First-principles data

At the DFT (LDA) level, BAlSbAs in No. 8 (remark: doubtful: it includes the strain energy of another functional's geometry) shows a ΔE relative to the Pm ordered structure (50% unlike pairs) of -38.88 meV per atom.

At the DFT-PBEsol level, InGa2As3 in No. 6 (Pm atomic arrangement with 44% mixed pairs) shows a ΔE relative to the Pm ordered structure (50% unlike pairs) of -1.858 meV per atom.

At the rVV10 level, Mo4S5Se3 in Pm (Pm order with 25% unlike pairs) (remark: doubtful: it includes the strain energy of another functional's geometry) shows a ΔE relative to the Pm ordered structure (50% unlike pairs) of 4.993 meV per atom.